Computed values

Compound; Symmetry; Functional; Mean atomic volume [Å³ per atom]
Al₅Rh₃; Cmm2; PET-MAD-S 1.6 (machine-learned potential); 14.1